r2SCAN run on N-substituted t-phase HfO2 (space group P42/nmc), 6.25% of anion sites N, 3.12% of O sites vacant for charge compensation, stress-free, Hf32O58N4 cell (remark: not checked against measurements; the tetragonal cell is distorted, and is tetragonal only on average) finished: shortest edge of the pseudocubic cell = 5.070 Å, middle edge of the pseudocubic cell = 5.093 Å, longest edge of the pseudocubic cell = 5.154 Å
r2SCAN+rVV10 run on t-phase HfO2 (space group P42/nmc) with 18.8 cation% Ge, stress-free, one quasi-random Hf26Ge6O64 cell (remark: not checked against measurements; the tetragonal cell is distorted, and is tetragonal only on average) finished: shortest edge of the pseudocubic cell = 4.974 Å, middle edge of the pseudocubic cell = 5.020 Å, longest edge of the pseudocubic cell = 5.247 Å
HSE06 run on monoclinic P21/c ZrO2 co-doped with Gd (3.12%) and Nb (3.12%) on the cation sublattice, stress-free, one quasi-random Zr30GdNbO64 cell (remark: not checked against measurements) finished: shortest edge of the pseudocubic cell = 5.157 Å, middle edge of the pseudocubic cell = 5.202 Å, longest edge of the pseudocubic cell = 5.331 Å
r2SCAN run on aluminum-doped tetragonal ZrO2 (space group P42/nmc) with Al on 6.25% of its cation sites and compensating vacancies on 1.56% of its O sites, clamped to the polar phase's (001) plane at +1% biaxial strain, in its own lowest orientation, one quasi-random Zr30Al2O63 cell (remark: not checked against measurements; the tetragonal cell is distorted, and is tetragonal only on average) finished: shortest edge of the pseudocubic cell = 5.105 Å, middle edge of the pseudocubic cell = 5.153 Å, longest edge of the pseudocubic cell = 5.329 Å